Within AM05, Ag_Ti in B27 TiSi (site fraction 1/16) is found to have a D(E) averaged from about 0.4 eV below to about 0.4 eV above EF of 0.470 states/eV per atom. Within LDA, neutral v_C (next to 2 Hf, 3 Ta and 1 V) in HfTa4VC4 (P2/m, No. 10) (supercell of 30 atoms) is found to have a D(E) averaged from about 0.4 eV below to about 0.4 eV above EF of 0.409 states/eV per atom. Neutral V_Ta (13-fold site) in Ta3Cr (P4/mmm, No. 123) (supercell of 32 atoms) was studied in r²SCAN+rVV10, where its D(E) averaged from about 0.4 eV below to about 0.4 eV above EF equals 1.112 states/eV per atom. monoclinic Pt3Si was studied in LDA, where its D(E) averaged from about 0.4 eV below to about 0.4 eV above EF equals 0.328 states/eV per atom.